[EAM (force field)] MoCo₂Al (Fm3̄m), (110) face, 4.1-Å-thick slab: γ_surf = 1.6 J/m^2
[hybrid DFT (HSE06)] HfZrSbAs (P-6m2), (11-20) surface, 3.9 Å film (remark: doubtful: it includes the strain energy of another functional's geometry): γ_surf = 1.0 J/m^2
[PET-OMAD-S+D3(BJ) (machine-learned potential)] Cd₃ZnS₃Te (P3m1), (112̄0) face, 6.2-Å-thick slab: γ_surf = 0.5 J/m^2
[DFT (LDA)] lithium zirconium oxide (Cmmm), (010) face, 9.5-Å-thick slab: γ_surf = 0.8 J/m^2
[PET-MAD-S 1.6 (machine-learned potential)] Sc₃GaN₄ (C2/m), (010) face, 6.2-Å-thick slab: γ_surf = 2.5 J/m^2
[DFT (LDA)] CaMg₄Ag₂ (P4₂/mnm), (001) face, 11.3-Å-thick slab (remark: doubtful: it includes the strain energy of another functional's geometry): γ_surf = 1.0 J/m^2
[MACE-MPA-0 (machine-learned potential)] TaCrGe (P-62m), (10-10) surface, 5.8 Å film: γ_surf = 2.1 J/m^2
[TM] Pd₂CuAl₃ (P4/mmm), (101) face, 8.6-Å-thick slab (remark: doubtful: it includes the strain energy of another functional's geometry): γ_surf = 2.1 J/m^2
[hybrid DFT (HSE06)] Zr₄AsN₂S (P6̄m2), (112̄0) face, 5.1-Å-thick slab (remark: doubtful: it includes the strain energy of another functional's geometry): γ_surf = 1.7 J/m^2
[DFT-PBEsol] Ca₃FeN₃ (Cmcm), (010) face, 9.9-Å-thick slab: γ_surf = 0.7 J/m^2
[BLYP] BaLaAgS₃ (P2₁/m), (010) face, 4.2-Å-thick slab (remark: doubtful: it includes the strain energy of another functional's geometry): γ_surf = 0.3 J/m^2
[DFT (r2SCAN)] fluorite-type iron disilicide, (110) face, 7.6-Å-thick slab: γ_surf = 1.6 J/m^2
[DFT (r2SCAN)] TiMo₂Al₂ (P4/mbm), (100) face, 10.1-Å-thick slab: γ_surf = 2.8 J/m^2
[DFT-PBEsol] Sr₃MnN₃ (P6₃/m), (0001) face, 5.2-Å-thick slab: γ_surf = 0.6 J/m^2
[optB86b-vdW] Mg₆In₂N (Fm3̄m), (111) face, 20.4-Å-thick slab (remark: doubtful: it includes the strain energy of another functional's geometry): γ_surf = 0.7 J/m^2
[PET-OMat-S (machine-learned potential)] Sc2InGa2N5 (C2/m), (001) surface, 9.9 Å film: γ_surf = 1.6 J/m^2